{"compound": "Fe2Pd3Pt", "space_group": "Cmmm", "method": "r²SCAN", "electron occupation of the 3d subshell per iron atom": 6.4, "occupied Fe 3d band center relative to the Fermi level [eV]": -3.62, "electron occupation of the 4d subshell per palladium atom": 9.3, "occupied Pd 4d band center relative to the Fermi level [eV]": -3.28, "electron occupation of the 5d subshell per platinum atom": 9.1, "occupied Pt 5d band center relative to the Fermi level [eV]": -3.33}
{"compound": "RbHgPdBr5", "space_group": "C2/c", "method": "r²SCAN+rVV10", "electron occupation of the 4p subshell per bromine atom": 5.5, "barycentre of the filled part of the Br 4p band referenced to the valence band edge Ev [eV]": -2.08}
{"compound": "Li2ZrGeTe4", "space_group": "P2/m", "method": "r²SCAN+rVV10", "electron occupation of the 4d subshell per zirconium atom": 2.8, "occupied Zr 4d band center relative to the Fermi level [eV]": -2.97, "electron occupation of the 4s subshell per germanium atom": 1.9, "occupied Ge 4s band center relative to the Fermi level [eV]": -7.19, "electron occupation of the 4p subshell per germanium atom": 2.1, "electron occupation of the 5s subshell per tellurium atom": 1.8}
{"compound": "BaSrCdSb2", "space_group": "Cmc21", "method": "r²SCAN+rVV10", "electron occupation of the 5p subshell per antimony atom": 4.8, "barycentre of the filled part of the Sb 5p band referenced to the valence band edge Ev [eV]": -1.61}
{"compound": "V4Mo2Ga3C3", "space_group": "C2/c", "method": "r²SCAN", "electron occupation of the 3d subshell per vanadium atom": 3.9, "occupied V 3d band center relative to the Fermi level [eV]": -2.74, "electron occupation of the 4d subshell per molybdenum atom": 5.2, "occupied Mo 4d band center relative to the Fermi level [eV]": -3.59, "electron occupation of the 4s subshell per gallium atom": 1.1, "occupied Ga 4s band center relative to the Fermi level [eV]": -6.83}
{"compound": "La2MgGa4Al3", "space_group": "P-4m2", "method": "r²SCAN", "electron occupation of the 5d subshell per lanthanum atom": 2.2, "occupied La 5d band center relative to the Fermi level [eV]": -2.63, "electron occupation of the 4f subshell per lanthanum atom": 0.2, "occupied La 4f band center relative to the Fermi level [eV]": -1.53, "electron occupation of the 4s subshell per gallium atom": 1.1, "occupied Ga 4s band center relative to the Fermi level [eV]": -6.96}
{"compound": "Na2Ba2BiSb", "space_group": "P-6m2", "method": "r²SCAN+rVV10", "electron occupation of the 5s subshell per antimony atom": 1.8, "barycentre of the filled part of the Sb 5s band referenced to the valence band edge Ev [eV]": -8.37, "electron occupation of the 5p subshell per antimony atom": 4.9, "barycentre of the filled part of the Sb 5p band referenced to the valence band edge Ev [eV]": -1.51}
{"compound": "CeMnGe", "space_group": "P4/nmm", "method": "r²SCAN", "electron occupation of the 4s subshell per germanium atom": 1.4, "occupied Ge 4s band center relative to the Fermi level [eV]": -8.93, "electron occupation of the 4p subshell per germanium atom": 3.3, "occupied Ge 4p band center relative to the Fermi level [eV]": -2.67}
{"compound": "Pd6SnSb2", "space_group": "P-62m", "method": "r²SCAN", "electron occupation of the 5s subshell per antimony atom": 1.6, "occupied Sb 5s band center relative to the Fermi level [eV]": -10.27, "electron occupation of the 5p subshell per antimony atom": 3.2, "occupied Sb 5p band center relative to the Fermi level [eV]": -4.68}
{"compound": "VCrMn", "space_group": "I4mm", "method": "r²SCAN", "electron occupation of the 3d subshell per vanadium atom": 3.9, "occupied V 3d band center relative to the Fermi level [eV]": -1.68, "electron occupation of the 3d subshell per chromium atom": 5.1, "occupied Cr 3d band center relative to the Fermi level [eV]": -2.11, "electron occupation of the 3d subshell per manganese atom": 5.7, "occupied Mn 3d band center relative to the Fermi level [eV]": -2.72}
{"compound": "La2Pt4Ga3Sn", "space_group": "P-4m2", "method": "r²SCAN", "electron occupation of the 4s subshell per gallium atom": 1.2, "occupied Ga 4s band center relative to the Fermi level [eV]": -6.82, "electron occupation of the 4p subshell per gallium atom": 2.1, "occupied Ga 4p band center relative to the Fermi level [eV]": -3.29, "electron occupation of the 5s subshell per tin atom": 1.3, "occupied Sn 5s band center relative to the Fermi level [eV]": -7.96}
{"compound": "Tl2AcScTe4", "space_group": "P2/m", "method": "r²SCAN+rVV10", "electron occupation of the 6s subshell per thallium atom": 1.9, "barycentre of the filled part of the Tl 6s band referenced to the valence band edge Ev [eV]": -5.40, "electron occupation of the 6p subshell per thallium atom": 1.0, "electron occupation of the 3d subshell per scandium atom": 1.6, "barycentre of the filled part of the Sc 3d band referenced to the valence band edge Ev [eV]": -2.50, "electron occupation of the 6d subshell per actinium atom": 2.0}
{"compound": "La3AgSnS7", "space_group": "P63", "method": "r²SCAN", "electron occupation of the 4d subshell per silver atom": 9.8, "barycentre of the filled part of the Ag 4d band referenced to the valence band edge Ev [eV]": -3.60, "electron occupation of the 5d subshell per lanthanum atom": 1.7, "electron occupation of the 4f subshell per lanthanum atom": 0.2, "barycentre of the filled part of the La 4f band referenced to the valence band edge Ev [eV]": -1.37, "electron occupation of the 5s subshell per tin atom": 1.1}
{"compound": "CdSnSbAs", "space_group": "Cc", "method": "r²SCAN+rVV10", "electron occupation of the 4d subshell per cadmium atom": 10, "occupied Cd 4d band center relative to the Fermi level [eV]": -8.75, "electron occupation of the 5s subshell per tin atom": 1.4, "occupied Sn 5s band center relative to the Fermi level [eV]": -8.04, "electron occupation of the 5p subshell per tin atom": 2.3, "electron occupation of the 5s subshell per antimony atom": 1.7}
{"compound": "Ca3Sn2S7", "space_group": "Ima2", "method": "r²SCAN+rVV10", "electron occupation of the 5s subshell per tin atom": 1.2, "barycentre of the filled part of the Sn 5s band referenced to the valence band edge Ev [eV]": -8.20, "electron occupation of the 5p subshell per tin atom": 2.0, "electron occupation of the 3p subshell per sulfur atom": 5.0, "barycentre of the filled part of the S 3p band referenced to the valence band edge Ev [eV]": -1.78}
{"compound": "BaLaRuIn2", "space_group": "P4/mmm", "method": "r²SCAN", "electron occupation of the 4d subshell per ruthenium atom": 7.4, "occupied Ru 4d band center relative to the Fermi level [eV]": -2.29, "electron occupation of the 5s subshell per indium atom": 1.3, "occupied In 5s band center relative to the Fermi level [eV]": -5.59, "electron occupation of the 5p subshell per indium atom": 2.3, "occupied In 5p band center relative to the Fermi level [eV]": -1.85}
{"compound": "CaYAu5Ga2", "space_group": "P4/mmm", "method": "r²SCAN", "electron occupation of the 4p subshell per gallium atom": 2.7, "occupied Ga 4p band center relative to the Fermi level [eV]": -3.70}
{"compound": "TiTaMn2", "space_group": "P4/mmm", "method": "r²SCAN", "electron occupation of the 3d subshell per titanium atom": 2.9, "occupied Ti 3d band center relative to the Fermi level [eV]": -1.65, "electron occupation of the 5d subshell per tantalum atom": 4.1, "occupied Ta 5d band center relative to the Fermi level [eV]": -2.53, "electron occupation of the 3d subshell per manganese atom": 6.0, "occupied Mn 3d band center relative to the Fermi level [eV]": -1.51}
{"compound": "Ca12Bi4PN3", "space_group": "Im-3m", "method": "r²SCAN+rVV10", "electron occupation of the 6s subshell per bismuth atom": 1.8, "barycentre of the filled part of the Bi 6s band referenced to the valence band edge Ev [eV]": -10.50, "electron occupation of the 6p subshell per bismuth atom": 4.9, "barycentre of the filled part of the Bi 6p band referenced to the valence band edge Ev [eV]": -2.01, "electron occupation of the 3p subshell per phosphorus atom": 5.0, "barycentre of the filled part of the P 3p band referenced to the valence band edge Ev [eV]": -1.69}
{"compound": "Na3SbS4", "space_group": "I-43m", "method": "r²SCAN", "electron occupation of the 5s subshell per antimony atom": 1.3, "barycentre of the filled part of the Sb 5s band referenced to the valence band edge Ev [eV]": -10.38, "electron occupation of the 5p subshell per antimony atom": 2.5, "electron occupation of the 3p subshell per sulfur atom": 4.9, "barycentre of the filled part of the S 3p band referenced to the valence band edge Ev [eV]": -1.63}
{"compound": "Ba3AsN", "space_group": "Pnma", "method": "r²SCAN+rVV10", "electron occupation of the 5p subshell per barium atom": 6.0, "barycentre of the filled part of the Ba 5p band referenced to the valence band edge Ev [eV]": -13.47, "electron occupation of the 4s subshell per arsenic atom": 1.8, "barycentre of the filled part of the As 4s band referenced to the valence band edge Ev [eV]": -9.64, "electron occupation of the 4p subshell per arsenic atom": 4.8, "barycentre of the filled part of the As 4p band referenced to the valence band edge Ev [eV]": -1.71}
{"compound": "InPu2Br6", "space_group": "P-31m", "method": "r²SCAN+U", "electron occupation of the 4p subshell per bromine atom": 5.3, "barycentre of the filled part of the Br 4p band referenced to the valence band edge Ev [eV]": -4.37}
{"compound": "RbLi3Zn4F12", "space_group": "Im-3", "method": "r²SCAN", "electron occupation of the 4p subshell per rubidium atom": 6.0, "barycentre of the filled part of the Rb 4p band referenced to the valence band edge Ev [eV]": -7.51, "electron occupation of the 3d subshell per zinc atom": 10, "barycentre of the filled part of the Zn 3d band referenced to the valence band edge Ev [eV]": -3.09, "electron occupation of the 2p subshell per fluorine atom": 5.8, "barycentre of the filled part of the F 2p band referenced to the valence band edge Ev [eV]": -2.59}
{"compound": "Ca5Rh19P12", "space_group": "P-62m", "method": "r²SCAN", "electron occupation of the 4d subshell per rhodium atom": 8.2, "occupied Rh 4d band center relative to the Fermi level [eV]": -3.40, "electron occupation of the 3p subshell per phosphorus atom": 3.6, "occupied P 3p band center relative to the Fermi level [eV]": -5.39}